DFT results

According to r2SCAN meta-GGA, substitutional Sb on the Ge site at the 90° Shockley partial dislocation in Ge in Fd-3m (Burgers vector 1/6⟨112⟩, line along ⟨110⟩, glide plane (111), core structure: glide set, with the single-period reconstruction, one defect per 16.1 Å of line) has a distance from Sb to its nearest atom (at the core, charge -1) of 2.62 Å, a Löwdin charge of Sb (at the core, charge -1) of 0.28 e, a distance of its best site from the core's centre (charge -1) of 1.1 Å and an excess Voronoi volume of its best site in the clean core (charge -1) of 0.8 %.
At the DFT (PBEsol) level, substitutional Sb on the Ir site at the 1/2⟨110⟩ edge dislocation in Ir in Fm-3m (Burgers vector 1/2⟨110⟩, line along ⟨112⟩, glide plane (111), one defect per 9.4 Å of line) shows a distance from Sb to its nearest atom (at the core) of 2.56 Å, a Löwdin charge of Sb (at the core) of 0.12 e, a distance of its best site from the core's centre of 2.2 Å and an excess Voronoi volume of its best site in the clean core of 6.9 %.